Simulation summary

* monoclinic Y$_2$Ti$_3$MoO$_{12}$ in P2$_1$: r2SCAN static permittivity 58.9
* tetragonal CaAl$_2$S$_4$ in I$\bar{4}$: r2SCAN static permittivity 9.2
* monoclinic Zn$_2$Si$_2$O$_3$(PO$_4$)$_2$ in C2: r2SCAN static permittivity 4.6
* Na3NbO4 in P1: r2SCAN static permittivity 10.2
* tetragonal Na$_2$HgO$_2$ in I4/mmm: r2SCAN static permittivity 6.3
* orthorhombic K$_7$TaAs$_4$ in Pmn2$_1$: r²SCAN+rVV10 static permittivity 10.5
* Na3LuF6 in Cm: r²SCAN+rVV10 static permittivity 6.4
* monoclinic Ca$_{13}$Mg$_8$Te$_7$O$_{42}$ in Cm: r2SCAN static permittivity 18.6
* hexagonal K$_2$S$_2$ in P$\bar{6}$2m: r²SCAN+rVV10 static permittivity 5.2
* monoclinic Na$_2$PtS$_2$ in C2/m: r²SCAN+rVV10 static permittivity 8.6
* orthorhombic KLuInF$_7$ in Amm2: r2SCAN static permittivity 9.4
* trigonal CaZn$_2$N$_2$ in P$\bar{3}$m1: r2SCAN static permittivity 21.3
* high-pressure orthorhombic FeP$_4$: r2SCAN static permittivity 22.7
* monoclinic SrBrO$_2$(ClO$_2$) in Cm: r2SCAN static permittivity 7.5
* tetragonal KLi$_2$In$_2$As$_3$ in P$\bar{4}$m2: r2SCAN static permittivity 17.3
* monoclinic Nd$_2$V$_2$O$_4$(SeO$_3$)$_4$·H$_2$O in C2/c: r2SCAN static permittivity 10.1
* rhombohedral WTe$_2$ in R3m: HSE06+D3 static permittivity 16.0
* CuIn$_5$S$_8$ thiospinel: r²SCAN+rVV10 static permittivity 12.9
* orthorhombic NaGe$_3$P$_3$ in Pmc2$_1$: r²SCAN+rVV10 static permittivity 10.8
* monoclinic LuSeCl in P2$_1$/m: PBE static permittivity 8.3
* Na2ZrCl6 in P21/c: r2SCAN static permittivity 7.7
* cinnabar-type HgSe: r²SCAN+rVV10 static permittivity 23.1; vs experiment: HgSe (phase not stated): static permittivity 25.6 (298 K, at 10 kHz to 1 MHz)
* monoclinic LaCuS$_2$ in P2$_1$/c: r²SCAN+rVV10 static permittivity 17.7
* hexagonal Ba$_2$CaCl$_6$ in P$\bar{6}$2m: r2SCAN static permittivity 10.8